DFT results

InScYN3(100) (space group No. 44), 5.0 Å slab by r2SCAN meta-GGA -> surface energy γ 2.57 J m⁻²